Simulation summary

crystal & space group & functional & result \\
\hline
SnNi$_{15}$Hf$_{4}$ & P4/mmm & DFT (r2SCAN) & ε″ (interband, 0.5 eV) 15; ε″ (interband, 0.75 eV) 17; ε″ (interband, 1 eV) 38; ε″ (interband, 1.25 eV) 38; ε″ (interband, 1.5 eV) 43; ε″ (interband, 2 eV) 34 \\
KCsIBr & R3m & r2SCAN+rVV10 & E$_{form}$ -1.85 eV atom⁻¹ \\
YTl$_{5}$Te$_{4}$ & C2/m & r2SCAN+rVV10 & average atomic basin volume of thallium from Bader analysis 31.7 Å3; average atomic basin volume of yttrium from Bader analysis 16.9 Å3; average atomic basin volume of tellurium from Bader analysis 42.2 Å3 \\
Bi$_{4}$PtPd$_{3}$Sr$_{2}$ & P$\bar{4}$m2 & hybrid DFT (HSE06) & computed SOC-corrected band gap 0.00 eV \\
CdAg$_{2}$K$_{3}$Cl$_{9}$ & P$\bar{3}$m1 & r2SCAN+rVV10 & E$_{form}$ -1.44 eV atom⁻¹ \\
Fe$_{3}$MnO$_{5}$ & Cmcm & r2SCAN+U & Mn 3d electron count per atom (filled states) 5.2; band center ε_3d − E$_{VBM}$ of occupied Mn states -3.12 eV; Fe 3d electron count per atom (filled states) 5.8; band center ε_3d − E$_{VBM}$ of occupied Fe states -5.65 eV; O 2p electron count per atom (filled states) 5.2; band center ε_2p − E$_{VBM}$ of occupied O states -4.15 eV \\
SnAgZrMg & Pmmm & DFT (r2SCAN) & volume per atom 20.4 A^3/atom \\
ScYLa$_{2}$Te$_{4}$ & P2/m & r2SCAN+rVV10 & ε″ (interband, 3 eV) 2.8; ε″ (interband, 5 eV) 9.4 \\
HfMgTl$_{2}$O$_{6}$ & R3 & DFT (r2SCAN) & energy above the ground-state hull 58 meV/atom; E$_{coh}$ 5.00 eV atom⁻¹; volumetric mass density 9.28 g/cm3; formation energy with SOC -2.050 eV atom⁻¹ \\
AgIrEuH$_{6}$ & F$\bar{4}$3m & DFT (r2SCAN) & E$_{form}$ -0.41 eV atom⁻¹ \\
Ca3Zn2Sn4 & C2/m & DFT (r2SCAN) & ε″ (interband, 0.5 eV) 11; ε″ (interband, 0.75 eV) 10; ε″ (interband, 1 eV) 14; ε″ (interband, 1.25 eV) 19; ε″ (interband, 1.5 eV) 20; ε″ (interband, 2 eV) 25 \\
U2IrC2 & I4/mmm & DFT (r2SCAN) & carbon 2p band centre (filled states only, Fermi level at zero) -2.93 eV \\